Computed values

one Br atom on free-standing graphene with a divacancy whose 4 rim atoms are replaced by N and O in turn (at the transition state for passing through) was studied in r2SCAN+rVV10 (remark: bonds of the sheet break open), where its largest harmonic wavenumber from the guest-only partial Hessian (sheet frozen) equals 292 cm-1 and its frozen-sheet ν̃_harm of the 2nd highest guest mode equals 227 cm-1.